Simulation summary

Ni₅Sn intermetallic (#155), Zn at the Ni position (Zn_Ni) (next to 9 Ni and 3 Sn), site fraction 1/20 / TM (remark: doubtful: it includes the strain energy of another functional's geometry) / substitution energy -0.14 eV
Zr₃S₂Te₂Se₂ (#1) / DFT (r2SCAN) (remark: doubtful: it includes the strain energy of another functional's geometry) / energy of formation -1.47 eV/atom